Computed values

Task: estimate the r²SCAN+rVV10 result for Cu(111) on Ta2O5(100) (B-type pentoxide structure) (remark: this method failed a lab check: a work of adhesion's change between two substrates).
Answer: work of separation 0.83 J m-2, W_adh (upper limit 2 × metal surface energy) 0.83 J m-2 and contact angle 124 degrees

Task: estimate the r²SCAN+rVV10 result for Pm-3m TiIr3(110) on Pbam Ca2SnO4(101) (remark: this method failed a lab check: work of separation).
Answer: work of separation 2.07 J m-2

Q: What does r²SCAN+rVV10 give for TiN(001) on Al-ended LiAlO2(101) (γ-LiAlO2 structure) (remark: this method failed a lab check: a work of adhesion's change between two substrates)?
A: The work of separation is 1.81 J m-2, the W_adh (upper limit 2 × metal surface energy) is 1.81 J m-2 and the contact angle is 89 degrees.

Q: What does r²SCAN+rVV10 give for a SrCuAs(10-10) [P63/mmc]/germanium dioxide (100) [P42/mnm] stack?
A: The work of separation is 0.59 J m-2, the d_min (film–substrate) is 1.97 Å and the interface dipole is -1.63 eV.

Task: estimate the r²SCAN+rVV10 result for an iridium monosilicide (011) [Pnma]/silicon(100) [Fd-3m] stack (remark: this method failed a lab check: work of separation).
Answer: work of separation 2.53 J m-2

Task: estimate the r²SCAN+rVV10 result for the nickel(111)/titanium monosilicide (210) interface (remark: this method failed its lab check).
Answer: work of separation 3.93 J m-2, W_adh (upper limit 2 × metal surface energy) 3.93 J m-2 and contact angle 54 degrees

Task: estimate the r²SCAN+rVV10 result for a Cu3Sn(100) [Pmmn]/Sr4P2O(101) [I4/mmm] stack (remark: this method failed a lab check: work of separation).
Answer: work of separation 1.23 J m-2

Task: estimate the r²SCAN+rVV10 result for Fd-3m ZrW2(100) on Pnnm CrB4(101).
Answer: work of separation 5.18 J m-2, d_min (film–substrate) 2.24 Å and work function difference (ZrW2 minus CrB4) -1.75 eV

Task: estimate the r²SCAN+rVV10 result for the silver(001)/yttrium phosphate (100) interface (remark: this method failed a lab check: a work of adhesion's change between two substrates).
Answer: work of separation 0.67 J m-2, W_adh (upper limit 2 × metal surface energy) 0.67 J m-2 and contact angle 119 degrees

Task: estimate the r²SCAN+rVV10 result for Pnma Pd3B(110) on Ccce AuSn4(010).
Answer: work of separation 2.21 J m-2, d_min (film–substrate) 2.31 Å and work function difference (Pd3B minus AuSn4) 0.66 eV

Q: What does r²SCAN+rVV10 give for an iron platinum (100) [P4/mmm]/LaCu2(10-10) [P6/mmm] stack?
A: The work of separation is 4.20 J m-2, the d_min (film–substrate) is 2.40 Å and the work function difference (FePt minus LaCu2) is 0.49 eV.

Q: What does r²SCAN+rVV10 give for a GeAsSe(001) [Pnna]/zirconia(100) [Pca21] stack?
A: The work of separation is 0.48 J m-2, the d_min (film–substrate) is 2.95 Å and the interface dipole is -0.81 eV.

Q: What does r²SCAN+rVV10 give for a silver(III) oxide (010) [Fdd2]/hafnium oxide (001) [P42/nmc] stack?
A: The work of separation is 1.58 J m-2, the d_min (film–substrate) is 1.99 Å and the interface dipole is -0.48 eV.

Q: What does r²SCAN+rVV10 give for P-62m SrP(10-10) on P21/c ZrO2(111)?
A: The work of separation is 1.12 J m-2, the d_min (film–substrate) is 2.32 Å and the interface dipole is -1.51 eV.

Task: estimate the r²SCAN+rVV10 result for a ScPt(111) [Pm-3m]/barium hexafluorogermanate (11-20) [R-3m] stack (remark: this method failed a lab check: work of separation).
Answer: work of separation 1.46 J m-2

Task: estimate the r²SCAN+rVV10 result for P42/nmc Nb4O5(100) on F-43m GaP(110) (remark: this method failed a lab check: work of separation).
Answer: work of separation 2.04 J m-2

Task: estimate the r²SCAN+rVV10 result for Pm-3m LaZn(111) on I4/mmm MoSi2(110).
Answer: work of separation 2.65 J m-2, d_min (film–substrate) 2.45 Å and work function difference (LaZn minus MoSi2) -0.87 eV

Task: estimate the r²SCAN+rVV10 result for a cobalt disulfide (100) [Pa-3]/rhodium(100) [Fm-3m] stack.
Answer: work of separation 2.49 J m-2, d_min (film–substrate) 2.26 Å and work function difference (CoS2 minus Rh) -0.66 eV

Q: What does r²SCAN+rVV10 give for a Ga2AsP(001) [P-4m2] [zincblende (100)]/bismuth oxychloride (001) [P4/nmm] stack?
A: The work of separation is 0.47 J m-2, the d_min (film–substrate) is 2.83 Å and the interface dipole is 0.14 eV.

Q: What does r²SCAN+rVV10 give for a Na4OI2(001) [I4/mmm]/AlInAs2(100) [P-4m2] [zincblende (110)] stack?
A: The work of separation is 0.19 J m-2, the d_min (film–substrate) is 3.49 Å and the interface dipole is -0.42 eV.

Task: estimate the r²SCAN+rVV10 result for the copper(001)/magnesium titanate (10−14) interface (remark: this method failed a lab check: a work of adhesion's change between two substrates).
Answer: work of separation 1.06 J m-2, W_adh (upper limit 2 × metal surface energy) 1.06 J m-2 and contact angle 118 degrees

Q: What does r²SCAN+rVV10 give for a bismuth ruthenate (100) [Fd-3m]/chromium monoboride (010) [Cmcm] stack?
A: The work of separation is 2.59 J m-2, the d_min (film–substrate) is 1.63 Å and the work function difference (Bi2Ru2O7 minus CrB) is 0.22 eV.

Q: What does r²SCAN+rVV10 give for a neodymium monotelluride (100) [Fm-3m]/platinum manganese (001) [P4/mmm] stack?
A: The work of separation is 2.49 J m-2, the d_min (film–substrate) is 2.66 Å and the work function difference (NdTe minus MnPt) is -2.03 eV.

Q: What does r²SCAN+rVV10 give for a ruthenium aluminide (100) [Pm-3m]/cobalt monogermanide (110) [C2/m] stack?
A: The work of separation is 4.90 J m-2, the d_min (film–substrate) is 2.34 Å and the work function difference (RuAl minus CoGe) is -0.42 eV.

Q: What does r²SCAN+rVV10 give for a niobium diselenide (0001) [P63/mmc]/niobium nitride (100) [Fm-3m] stack?
A: The work of separation is 1.72 J m-2, the d_min (film–substrate) is 2.71 Å and the work function difference (NbSe2 minus NbN) is 2.80 eV.

Task: estimate the r²SCAN+rVV10 result for a TaRu(101) [P4/mmm]/scandium(III) selenide (001) [Fddd] stack (remark: this method failed a lab check: work of separation).
Answer: work of separation 1.72 J m-2

Task: estimate the r²SCAN+rVV10 result for a ruthenium dioxide (101) [P42/mnm]/calcium dialuminate (100) [C2/c] stack (remark: this method failed a lab check: work of separation).
Answer: work of separation 1.18 J m-2

Task: estimate the r²SCAN+rVV10 result for a magnesium fluoride (100) [P42/mnm]/silver metagermanate (011) [P212121] stack.
Answer: work of separation 0.79 J m-2, d_min (film–substrate) 2.06 Å and interface dipole 1.36 eV

Task: estimate the r²SCAN+rVV10 result for a Cu2HgGeS4(001) [I-42m]/iron diphosphide (101) [Pnnm] stack.
Answer: work of separation 1.13 J m-2, d_min (film–substrate) 2.26 Å and interface dipole -0.15 eV

Task: estimate the r²SCAN+rVV10 result for the indium(101)/ditantalum boride (101) interface.
Answer: work of separation 2.86 J m-2, W_adh (upper limit 2 × metal surface energy) 1.03 J m-2, contact angle 0 degrees and interfacial separation 1.85 Å

Q: What does r²SCAN+rVV10 give for a tungsten diselenide (0001) [P63/mmc]/antimony telluride (0001) [R-3m] stack?
A: The work of separation is 0.28 J m-2, the d_min (film–substrate) is 3.65 Å and the interface dipole is -0.01 eV.

Q: What does r²SCAN+rVV10 give for a HZO(001) [P-1] [baddeleyite (001)]/boron nitride (100) [F-43m] stack?
A: The work of separation is 4.89 J m-2, the d_min (film–substrate) is 1.49 Å and the interface dipole is -3.42 eV.